According to SevenNet-l3i5 (machine-learned potential), MnCu2Ga (Fm-3m) has a lowest optical phonon frequency at Γ (imaginary shown as negative) of 133.1 cm⁻¹. At the PBEsol+DMFT level, Ti5VN3 (Cmmm) shows a maximum PM-phase persistent d-shell moment of 0.361 μ_B and a largest equal-time local magnetic moment of any d shell of 1.923 μ_B. According to DFT-PBEsol, the point defect O_N in Ga6NP2As3 (Pm) (1 in 4) (remark: doubtful) has a substitutional energy of -2.51 eV. At the DFT-r2SCAN level, a (100)-oriented Rh2Pt surface (I4/mmm) (8.1 Å film) shows a work function φ of 4.86 eV. At the DFT-r2SCAN level, the point defect W_Sc in thortveitite-type Sc2Ge2O7 (1 in 8) (remark: doubtful: two programs disagree under PBEsol) shows a maximum local spin moment of 1.662 μ_B. According to DFT-r2SCAN, the point defect Ru_Ni in delta-Al3Ni2 (P-3m1) (1 in 12) has a unit-cell parameter a of 4.018 Å, a cell parameter along the c axis of 4.905 Å, an average distance from the impurity site to the 11 nearest atoms of 2.568 Å and a lattice volume change on a per-atom basis of 1.506 %. At the HISS+SOC level, a (11-20)-oriented LaYCu2O4 surface (P-3m1) (3.7 Å film) shows an IP of 5.70 eV. According to DFT-r2SCAN, the point defect Hf_Cu in CuBC4N4 (P-43m) (1 in 4) has a unit-cell parameter a of 5.434 Å, an average distance from the impurity site to the 4 nearest atoms of 2.065 Å and a lattice volume change on a per-atom basis of 2.752 %. At the TASK level, Sc2HfP2 (P4/mbm) shows an electronic density of states near the Fermi level (within about 0.4 eV) of 0.592 states/eV per atom. At the HSE06+D3 level, a two-dimensional (2D) nanosheet of Hf3S2Se2Te2 (C2) (2 layers) shows an IP of 5.76 eV. At the AM05 level, the point defect Ta_V (site 2 of 4) in ZrNb3V8 (P3m1) (1 in 24) (remark: doubtful: it includes the strain energy of another functional's geometry) shows a substitutional energy of 0.19 eV. At the r2SCAN+D3(BJ) level, the point defect Ag_Hg in HgAlSCl (P3m1) (1 in 9) (remark: doubtful: a label or description may not fit the structure that was computed) shows an average distance from the impurity site to the 12 nearest atoms of 3.642 Å. At the DFT-r2SCAN level, a (110)-oriented Rh2NiAl3 surface (P4/mmm) (6.3 Å film) shows a surface energy of 1.86 J/m2. At the AM05 level, Cd substituting for Bi in tetragonal zircon BiVO4 (I41/amd) (1 in 6) (remark: doubtful: it includes the strain energy of another functional's geometry) shows a substitutional energy of 2.47 eV. According to r2SCAN+rVV10, Y2Ga2I5Cl3 (P1) has a bulk modulus B of 11 GPa. According to rMS-RPBEl, the point defect Bi_Sn (site 1 of 3) in Sn3PtS5Te3 (Cm) (1 in 6) has an electronic density of states near the Fermi level (within about 0.4 eV) of 0.269 states/eV per atom. According to DFT (LDA), Ti7RhAl4C4 (Aem2) (far pair) (remark: doubtful: it includes the strain energy of another functional's geometry) has an energy change ΔE on forming the pair from isolated defects of 0.238 eV. At the SevenNet-0+D3(BJ) (machine-learned potential) level, a two-dimensional (2D) nanosheet of Y2GeCl2 (R-3m) (1 layer) shows a heat of formation of -1.75 eV per atom. According to MACE-MPA-0 (machine-learned potential), a (101)-oriented V5MoMn4 surface (P4/mmm) (11.3 Å film) has a surface energy of 3.03 J/m2. At the SevenNet-0 (machine-learned potential) level, the point defect Pt_Cu in Rh2CuAl (Fm-3m) (1 in 8) shows a substitutional energy of 0.23 eV. At the HISS level, a (100)-oriented K3VO4 surface (I-42m) (11.1 Å film) shows a theoretical band gap of 5.02 eV. At the r2SCAN+rVV10 level, Ni6AgBi (P4/mmm) shows a volume of 12.7 Å3/atom. According to DFT-r2SCAN, the (10-10) surface of Y2Fe3Si (P63/mmc) (13.2 Å film) (remark: doubtful) has a work function φ of 2.97 eV. At the DFT-HSE06 level, the (11-20) surface of Sc4RhInGa2 (R-3m) (7.1 Å film) (remark: doubtful: it includes the strain energy of another functional's geometry) shows a surface energy of 1.15 J/m2. According to HSE03, a (110)-oriented Ti2WRh surface (P4/mmm) (4.4 Å film) has an electronic density of states near the Fermi level (within about 0.2 eV) of 0.999 states/eV per atom. At the DFT-HSE06 level, the neutral point defect Ni_Cr in CrNiP (P-62m) (27-atom cell, from the pure elements) (remark: doubtful: it includes the strain energy of another functional's geometry) shows an E_form of 0.23 eV. According to rMS-RPBEl, Ca substituting for Ir in IrGe4 (P3121) (1 in 6) has an electronic density of states near the Fermi level (within about 0.4 eV) of 0.316 states/eV per atom. According to optB88-vdW, the neutral point defect V_Sn (next to 3 Ge and 1 Sn) in Sn3Ge7Si2 (C2) (36-atom cell) has an electronic density of states near the Fermi level (within about 0.4 eV) of 0.182 states/eV per atom. At the DFT-r2SCAN level, NbPt2 (Fmmm) shows an electronic density of states near the Fermi level (within about 0.4 eV) of 0.420 states/eV per atom. According to DFT (LDA), the point defect Se_B in YB6 (Pm-3m) (1 in 24) has an electronic density of states near the Fermi level (within about 0.4 eV) of 0.148 states/eV per atom. At the DFT-r2SCAN level, ordered Mg0.2Zn0.1Hg0.7S0.6Se0.4 (C2) shows a heat of formation of -0.52 eV per atom. At the HSE03 level, a (11-20)-oriented Ti4AuInC2 surface (P-6m2) (7.7 Å film) (remark: doubtful: it includes the strain energy of another functional's geometry) shows a surface energy of 2.22 J/m2.